* Zr4SnS8 (space group R-3m), Bi substituting for Zr (site 1 of 2), 1 in 8: HSEsol average DOS within approximately ±0.4 eV of the Fermi level 0.283 states/eV per atom
* monoclinic YPd4Zn8 (space group C2/m, monoclinic), neutral yttrium antisite on the palladium site (Y_Pd), 26 atoms/cell: HSE06 average DOS within approximately ±0.4 eV of the Fermi level 0.350 states/eV per atom
* orthorhombic Sn5Ge9 (space group Imm2, orthorhombic), antimony substituting for tin (Sb_Sn) (site 3 of 5), substitution level 1/10: rVV10 average DOS within approximately ±0.4 eV of the Fermi level 0.191 states/eV per atom
* NiAs-type palladium monotelluride: SCAN+rVV10 average DOS within approximately ±0.4 eV of the Fermi level 0.499 states/eV per atom
* hexagonal La3IrPd2Sn3 (space group P-62m, hexagonal), neutral palladium antisite on the lanthanum site (Pd_La), 27 atoms/cell: HSE06 average DOS within approximately ±0.4 eV of the Fermi level 0.419 states/eV per atom
* orthorhombic TiPt2Ga (space group Pmmn, orthorhombic): r2SCAN+D3(BJ)+SOC average DOS within approximately ±0.4 eV of the Fermi level 0.527 states/eV per atom
* Zr6MnIn2 (space group P-62m): WC average DOS within approximately ±0.4 eV of the Fermi level 1.068 states/eV per atom
* güggenite (MgCu2O3), tantalum substituting for magnesium (Ta_Mg), substitution level 1/8: PBEsol average DOS within approximately ±0.4 eV of the Fermi level 0.422 states/eV per atom
* tetragonal Y2Pd4ZnSi3 (space group P-4m2, tetragonal): HSE06 average DOS within approximately ±0.4 eV of the Fermi level 0.427 states/eV per atom
* orthorhombic MnAu5Cu2 (space group Pbam, orthorhombic), neutral manganese vacancy (V_Mn), 32 atoms/cell: r2SCAN average DOS within approximately ±0.4 eV of the Fermi level 0.294 states/eV per atom, spin polarisation of the electronic states near the Fermi level -7.94 %, total magnetization of the cell 13.49 μB, maximum local spin moment 4.321 μB
* Rh6SnSb (space group Fm-3m): WC average DOS within approximately ±0.4 eV of the Fermi level 1.011 states/eV per atom
* triclinic MoFe3Co (space group P1, triclinic): PBEsol average DOS within approximately ±0.4 eV of the Fermi level 0.953 states/eV per atom, spin polarisation of the electronic states near the Fermi level -25.90 %, shear modulus (VRH average) 93.37 GPa, Hill-averaged Young's modulus 246.6 GPa, maximum local spin moment 2.267 μB, ν (Hill average) 0.320
* hexagonal Ti6VSb2 (space group P-62m, hexagonal), neutral titanium vacancy (Vac_Ti) (13-fold site), 27 atoms/cell: PBEsol average DOS within approximately ±0.4 eV of the Fermi level 1.065 states/eV per atom
* tetragonal SrYGa (space group P4/nmm, tetragonal), neutral yttrium antisite on the gallium site (Y_Ga), 24 atoms/cell: PBEsol average DOS within approximately ±0.4 eV of the Fermi level 0.878 states/eV per atom
* PtPdNi4 (space group F-43m), neutral Ni vacancy, 24-atom cell: r2SCAN+rVV10 average DOS within approximately ±0.4 eV of the Fermi level 1.118 states/eV per atom, spin polarisation of the electronic states near the Fermi level -75.36 %, total magnetization of the cell 14.24 μB, maximum local spin moment 0.974 μB
* Au2Zn3Sn2 (space group P63/mmc), In substituting for Sn, 1 in 12: r2SCAN+SOC average DOS within approximately ±0.4 eV of the Fermi level 0.290 states/eV per atom